First-principles data

optB86b-vdW on r2SCAN geometries predicts that vacancy-mediated Pt diffusion in hexagonal vanadium nitride (P6̄m2, No. 187) (on the V sublattice, in a pair with one V vacancy) (remark: not checked against measurements; a structure wasn't relaxed in its final electronic state) has an impurity–vacancy binding energy (positive if attractive) of 1.06 eV. rev-vdW-DF2 predicts that an ordered monolayer of the thiol C7H8S (R-SH → RS* + ½ H2, R = benzyl) on bare Pt(111) (4.28 molecules per nm², 2 per cell) has a mean number of adsorbate–substrate bonds of 2.5 per molecule and an average S(molecule)–Pt(surface) bond distance of 2.41 angstrom. harmonic transition-state theory on r2SCAN+rVV10//rev-vdW-DF2 predicts that decomposition of adsorbed Rh(CH₃)(PF₃)₂ to adsorbed Rh(PF₃)₂ and adsorbed CH₃ on the Rh(100) surface (remark: the same calculation in rev-vdW-DF2 missed its lab check on barriers; a ligand is bound by another atom than usual; the barrier may be far too high, as the path may not begin at the reactant's lowest pose) has a log10 of the reverse rate coefficient in s⁻¹ per surface site at 300 °C, for unit coverages of the reacting species of 7.8. rev-vdW-DF2 gives an ordered monolayer of the thiol C18H38S (R-SH → RS* + H*, R = octadecyl, H* on a surface anion) on bare α-Al2O3(1-102) (4.11 molecules per nm², 1 per cell) (remark: this kind of calculation missed its lab check; such changes were mostly too negative) a ΔWF upon coating (vacuum-level offset, band bending not included) of 0.22 eV. HSE06 on r2SCAN geometries gives a Ga atom (bonded to 5 O; 3.47 Å from the defect) at an O vacancy holding two H (charge +2; as one H on metal and a hydroxyl; the missing O was bonded to 3 Ga; nearest metals Ga at 1.8 Å, Ga at 2.0 Å, Ga at 2.2 Å, Ga at 3.1 Å and Zn at 3.6 Å) in amorphous Ga-Zn-O with Ga:Zn = 5:1 (remark: such values missed their lab check; a learned potential made the glass; the sign means little, as η is near 1) a nuclear quadrupole coupling constant C_Q of ⁷¹Ga of -9.6 MHz. r2SCAN molecular dynamics predicts that the recoil ejection of H2O from the surface of SiO₂ α-quartz (0001) with 9.7 Q2 silanols per nm², subsequently modified by adding 4.2 HCl per nm² (single trajectory, recoil energy 7.016 eV, whole H₂O group kicked along the outward surface normal, 1 O–Si bond to the surface, group's O atom 3.30 Å below the topmost atom, 1.44 nm² cell, 0 K) (remark: may be off, as the trajectory didn't conserve energy well) has a normal kinetic energy of H₂O at 197.91 fs of 0.41 eV, a normal kinetic energy of H₂O at 220.92 fs of 0.51 eV and a normal kinetic energy of H₂O at 241.45 fs of 0.57 eV. PBE0-D3(BJ) on r2SCAN+rVV10 geometries predicts that the reaction Te-O + HF → Te-F + H-O of one molecule with one Te-O bond in amorphous-phase TeO₂ (for one 1.89 Å Te–O bond chosen for its low-energy transition state, attacked Te coordinated by 4 O, leaving O by 2 Te, Te–O–Te angle 107°) (remark: not checked against measurements; a learned potential made the glass) has an energy of the pre-reaction complex relative to the gas-phase molecule and the bare glass of -0.75 eV. B2GP-PLYP-D3(BJ)//ωB97X-D3(BJ) predicts that the gas-phase ion-pair formation e⁻ + Sc(iPr)Cl2 → ScCl2⁻ + iPr⁺ + e⁻ (remark: not checked against measurements) has a thermodynamic threshold energy at 0 K of 8.55 eV. r2SCAN+rVV10 on rescaled r2SCAN geometries gives B trapped at a vacancy of Si in Ti5Si3 (P63/mcm) (remark: not checked against measurements) a log10 of the vacancy-to-host-atom ratio at which half of the boron is trapped at 100 °C of -26.2, a log10 of the vacancy-to-host-atom ratio at which half of the boron is trapped at 400 °C of -15.1 and a log10 of the vacancy-to-host-atom ratio at which half of the boron is trapped at 800 °C of -10.0. DFT (r2SCAN) predicts that an In atom (neighbours O at 2.02, 2.11, 2.17, 2.17 and 2.39 Å; nearest metal In at 3.14 Å; 4.36 Å from the defect) at an O vacancy with one H 3.4 Å away (charge 0; as H on metal; the missing O was bonded to 3 In and 1 Zn; the metals nearest to the vacant site are Ga at 1.7 Å, In at 1.8 Å, In at 2.3 Å, Zn at 2.9 Å and In at 3.6 Å) in non-crystalline In–Ga–Zn oxide with [In]:[Ga]:[Zn] = 2:1:1 (remark: a learned potential made the glass; this form is never the stable one in HSE06) has a local s spin magnetization inside the PAW sphere of 0.004 electrons, a p-orbital spin population in the atom's PAW sphere of 0.001 electrons and a d spin density integrated over the atom's PAW sphere of 0.001 electrons. r2SCAN on HSE06 geometries predicts that vanadium replacing Ti in anatase titanium dioxide (charge +2, spin 1/2, about C1 symmetry, nucleus: Ti with 6 O at 1.88 to 2.23 Å, 2.23 Å from the atom with the most spin) (remark: not checked against measurements; a lower, rearranged state exists; the sign means little, as η is near 1) has a quadrupole coupling constant eQV_zz/h for titanium-47 of 23.1 MHz. DFT (r2SCAN) predicts that Na on Cd's site next to a vacancy of Te in zinc-blende CdTe (F-43m) (charge +1) (remark: such values missed their lab check, which had only other elements) has an initial-state Te 3d core-level shift (CLS) in binding energy vs. pristine bulk, mean over 3 atoms 3.7 Å from the defect centre of -0.23 eV, an initial-state Cd 3d core-level shift (CLS) in binding energy vs. pristine bulk, mean over 3 atoms 4.2 Å from the defect centre of 0.70 eV, an initial-state Te 3d core-level shift (CLS) in binding energy vs. pristine bulk, mean over 2 atoms 4.9 Å from the defect centre of 0.37 eV, an initial-state Cd 3d core-level shift (CLS) in binding energy vs. pristine bulk, mean over 6 atoms 4.9 Å from the defect centre of 0.14 eV and an initial-state Te 3d core-level shift (CLS) in binding energy vs. pristine bulk, mean over 3 atoms 5.8 Å from the defect centre of 0.43 eV. r2SCAN+rVV10 with HSE06 band edges gives Au replacing Ge in triclinic Ge₄SSe₃ (P1̄, No. 2) (chemically ordered alloy, 2i lattice site, coordination shell of 1 S and 2 Se with mean radius 2.53 Å) (remark: this method missed its lab check on levels) a zero-phonon line (ZPL) for hole capture at q = -3 of 1.00 eV, a Franck-Condon shift dFC for capture of a hole by a center of charge -3 of 0.27 eV and a classical activation barrier to radiationless hole capture at a centre of charge -3 of 0.49 eV. hybrid DFT (HSE06) gives Ga replacing Zr in monoclinic zirconia (charge state -1) a Ga–O stretching force constant for the 4th nearest O atom of 0.5 eV/Å², a Ga–O stretching force constant for the 5th nearest O atom of -0.4 eV/Å² and a Ga–O stretching force constant for the 6th nearest O atom of -2.9 eV/Å². DFT (r2SCAN) gives Y replacing Hf paired with Sn replacing Hf in monoclinic hafnium oxide (charge state -1) a net Bader charge of one oxygen atom located 4.2 Å from the centre of the defect of -1.37 e. optB86b-vdW predicts that a bilayer of GaSe-type Ga2SeTe (Te-Ga-Ga-Se from the bottom) on ZrSe2 in AbC BccB stacking (site order bottom to top, uppercase = anion, coherently strained layers) (remark: not checked against measurements; rough, as the gap is nearly or fully closed) has a valence band edge referenced to the upper vacuum level of -5.232 eV and a CBM energy referenced to the top-surface vacuum level of -5.247 eV. r2SCAN on r2SCAN+rVV10 geometries predicts that a Si atom (in C3H9Si; bonded to 3 C, and to F of the surface) of reacted SiMe3Cl (split into C3H9Si (on F) and Cl (on Al)) on AlN(0001) with a 3:4 ratio of adsorbed F to top-layer Al (at a coverage of 1.00/nm²) (remark: the slab has an unscreened polarization field; other products may be lower) has a ground-state QTAIM charge of Si of 2.86 e, a q_Bader(Si) with the core hole (hole charge included) of 1.97 e and a Bader electrons gained by the adsorbate upon core-hole creation (overestimates the charge transfer) of 0.16. r2SCAN+rVV10 predicts that the reaction Si-C + HCl → Si-Cl + H-C of one molecule with one Si-C bond in amorphous SiOC (9 at.% C, no H, modeled as Si₄₂C₁₀O₆₄) (at one 1.89 Å bond picked as typical, with the attacked Si bonded to 2 O and 2 C, and the leaving C to 4 Si at angles of 84°, 103° and 112° to the bond, before the molecule comes) (remark: the glass is a bond-switching model) has a Bader charge on Si at the site of attack of 3.01 e and a Bader charge on the leaving C atom of -2.68 e. DFT (PBEsol) gives the band of the Si-O stretch of O bonded to Mo and Si (mixed with the Mo-O stretch of O bonded to Mo and Si; bend of GeH bonded to three Si; one mode per cell) at the reacting site after the step O-H* + MoO2Cl2 → O-MoO2Cl* + HCl on Si0.5Ge0.5(100), with OH on each dimer's Si and H on its Ge, on alternate sides of the row (1.2 nm² cell) (remark: one random arrangement of the alloy; the product may have lower forms) a harmonic frequency of 495 1/cm. RPBE predicts that Cu substituting for Sc at the Al₃Sc(111)/N-terminated WC-type TaN(0001) coincidence interface (interfacial solute density of one atom per 0.87 nm², 1:4 surface cells in coincidence at 0°, TaN side strained by -1.6% and -1.6%) (remark: not checked against measurements; an idealized interface, with no sites tried inside the TaN) has a ΔE_seg for the lowest-energy segregation site, bulk Al₃Sc substitutional reference (negative = attractive) of -0.37 eV. LAK ΔSCF on r2SCAN geometries gives a Zn atom (with a share of the trapped electrons; neighbours O at 2.00, 2.01 and 2.03 Å; nearest metal Zn at 2.53 Å; 4.54 Å from the defect) at interstitial H (charge -1; as a hydroxyl; nearest metals Zn at 2.4 Å, Ga at 2.6 Å, Zn at 2.6 Å, Ga at 2.6 Å and Zn at 3.0 Å) in amorphous Ga-Zn-O with Ga:Zn = 1:2 (remark: not checked against measurements; a learned potential made the glass; metals trap two of the electrons, and in HSE06 such forms are almost never as stable as charge +1; without the cell's charged background, about 0.2 eV higher per unit of positive charge) a Zn 2p BE shift vs. mean Zn BE of the defect-free film of -0.35 eV. rev-vdW-DF2 gives the reaction tmm* → CH2CCH2* + CH2* on Hf/N-terminated HfN(100) (tmm: trimethylenemethane) a C–C distance at the transition state (breaking bond) of 2.31 angstrom, a modulus of the imaginary harmonic frequency of the transition structure on a rigid slab of 235 1/cm, a net Bader charge of the adsorbate at the transition state of -1.86 e and a zero-point vibrational energy correction to the forward reaction barrier of -0.14 eV. hybrid DFT (HSE06) gives oxygen vacancy near the Al₂SiO₅/GaN(0001) interface (1.1 Å into the amorphous Al2SiO5 from interface 2, the N face, (000-1), of GaN against Al2SiO5, at a site bonded to 2 Al + 1 Si, Fermi level at the VBM of GaN, against O2 molecules) (remark: one site in one model; not checked against measurements) a defect formation energy in charge state +1 of 3.66 eV and a defect formation energy in charge state 0 of 5.49 eV. rev-vdW-DF2 predicts that free-standing monolayer 2H-WSe₂ with Te replacing Se next to a vacancy of Se in the opposite Se plane (remark: a lower bound, as the guest's own compounds aren't counted; not checked against measurements) has a ΔHf(q = 0), W-rich, Te referenced to its elemental solid of 2.09 eV and a ΔHf(q = 0), Se-rich, Te referenced to its elemental solid of 3.57 eV.